amorphous InGaZnO4 of low density (5.53 g/cm³), O atom (bonded to 1 In, 1 Ga and 1 Zn at 1.83 to 2.07 Å), defect-free, quenched sample 8 by LAK on r²SCAN geometries (remark: such values missed their lab check; a learned potential made the glass) → ¹⁷O C_Q 4.77 MHz